Formula  Space group  System  Functional  Remark  Result  measured
Cl2 Fr4 Se1  Cmmm  -  r²SCAN+rVV10  -  calculated smallest direct gap 1.58 eV  -
beryllium molybdenum oxide BeMoO$_{4}$  I-4  -  DD-r²SCANH with spin-orbit coupling  -  DD-r2SCANH minimum direct gap minus fundamental gap 0.18 eV  -
AlHSe  P42/mmc  temperature: 300, grain: 20, mass of: Al, mass: 9.0  Boltzmann equation in the hybrid HSE06, with Al's mass set to 9  -  relative coherence contribution to the lattice thermal conductivity at 300 K (BTE, HSE06, mass of one element modified) 0.94 %; HSE06-BTE ratio of four-phonon to total scattering for heat-conducting modes at T = 300 K, with the mass of one atomic species altered 5.9 %; Λ$_{50}$% of κ$_{L}$ accumulation (300 K, BTE, HSE06, one element's mass changed) 71.5 nm; κ$_{lat}$(300 K) along the a axis from the BTE with HSE06 force constants and mass substitution on one element 30.07 W m⁻¹ K⁻¹; BTE-calculated LTC along the b axis at 300 K using the HSE06 hybrid functional with one element assigned a different mass 30.07 W m⁻¹ K⁻¹; κ$_{lat}$,c (300 K, BTE, HSE06, mass substitution on one element) 17.48 W m⁻¹ K⁻¹  -
Ge1 Li2 Se3  Cc  -  HSE06  -  calculated band gap 2.27 eV  -
CaHgTi2O6  Ama2  -  r²SCANh  -  average volume per atom 11.2 Å^3/atom  -
NaAg5Si3O9  P212121  -  r2SCAN  -  average volume per atom 13.6 Å^3/atom  -
gallium tin telluride Ga$_{8}$Sn$_{3}$Te$_{17}$  P4  -  a fit to the RPA's screening (on r²SCAN's bands)  -  screening wave vector 1.15 Å⁻¹  -
lead telluride Pb$_{2}$Te$_{3}$  C2/c  -  r²SCAN+rVV10  -  static ε$_{r}$ 77.3  -
K4Ag2InAlAs4  I222  -  DD-r²SCANH with spin-orbit coupling  -  DD-r2SCANH minimum direct gap minus fundamental gap 0.00 eV  -
yttrium silver oxide YAgO$_{2}$  R-3m  -  r²SCAN, quasi-harmonic to first order  -  mean linear thermal expansion coefficient at 300 K from r2SCAN 3.5 ×10⁻⁶ K⁻¹; mean α$_{L}$ (r²SCAN, 300–1000 K) 4.7 ×10⁻⁶ K⁻¹; r2SCAN-calculated mean Grüneisen constant at 300 K 0.56; isochoric temperature derivative of pressure at 300 K from r2SCAN 1.17 MPa/K  -
GeS  P63mc  (20-21) surface  r2SCAN  -  surface energy γ 0.24 J/m²  -
α-SnS  Pnma  -  HSE06  -  calculated smallest direct gap 1.70 eV  smallest direct gap 1.3 eV (orthorhombic, approximate)
Ca4Tm9H4O8F15  P63mc  -  r2SCAN  4f levels left out  calculated band gap 2.57 eV  -
Ag3Ir5S9  R-3  -  DD-r²SCANH with spin-orbit coupling  -  calculated band gap 1.53 eV  -
lithium copper germanide Li$_{5}$Cu$_{2}$Ge$_{2}$  P-3m1  -  r2SCAN  -  magnetic moment per atom 0.00 μ_B/atom  -
orthorhombic FeTe$_{2}$  -  -  r2SCAN  -  mass density 8.12 g/cm³; signed distance to the hull of all other phases (positive above) 25 meV per atom; E$_{coh}$ 3.13 eV atom⁻¹  density 8.094 g/cm³ (frohbergite, X-ray), cohesive energy 3.02 eV per atom (atomization enthalpy at 298 K, from formation enthalpy)
potassium aluminum tin antimonide KAlSnSb$_{2}$  P3m1  -  r²SCAN+rVV10  -  mass density 4.24 g/cm³; signed distance to the hull of all other phases (positive above) 34 meV per atom; E$_{coh}$ 3.06 eV atom⁻¹  -
mercury hafnium fluoride HgHfF$_{6}$  R-3  (01-12)-oriented surface  r2SCAN  -  VBM depth below vacuum 9.59 eV  -
tin bismuth antimonide SnBi$_{2}$Sb$_{2}$  P-3m1  start: r²SCAN  G0W0 from r²SCAN  -  hot-electron lifetime at 2 eV (G0W0) 9.2 fs; inelastic mean free path of electrons at 2 eV from one-shot GW 10.1 nm; τ$_{h}$ at 2 eV (G₀W₀) 9.9 fs; inelastic mean free path (IMFP) of 2 eV holes from G₀W₀ 8.0 nm; inelastic mean free path of electrons at 5 eV from one-shot GW 1.8 nm  -
As1 Ge2 Si1  R-3m  -  r²SCAN+D4  -  r2SCAN-BTE phonon thermal conductivity at 300 K, maximised over all directions 37.29 W m⁻¹ K⁻¹  -
tungsten ruthenium boride WRuB$_{4}$  Pmma  -  r²SCAN, with independent particles  -  extinction coefficient κ of the film at a wavelength of 248 nm 2.47; film n at 248 nm 2.98  -
LiInSeS  F-43m  -  r²SCAN+rVV10  -  shear modulus G 36 GPa; Young's modulus of elasticity 89 GPa  -
Sc2SeS  P-6m2  (10-11) surface  r2SCAN  -  surface energy γ 1.03 J/m²  -
Br4 O3 Os2  Pmmm  -  r²SCAN+rVV10  -  mass density 6.70 g/cm³; signed distance to the hull of all other phases (positive above) 8 meV per atom; E$_{coh}$ 4.16 eV atom⁻¹; DOS at the Fermi level 0.54 per eV per atom  -